DFT results

formula & case & method & Ta-O Wiberg bond order (bond to the leaving group) & intrinsic atomic orbital charge on the central Ta [e] & intrinsic atomic orbital charge on the leaving O [e] \\
\hline
the second transition state in the aqueous cleavage of the Ta-O bond of TaO(OH)2-OTaO(OH)2 (a cluster model of Ta2O5) by F⁻ & no further explicit waters, etchant at 1 mol/L, a path on which the metal first binds the new group; at this point: Ta-O breaks & ωB97M-V/SMD//B3LYP-D4 & 0.04 & 1.94 & -0.81 \\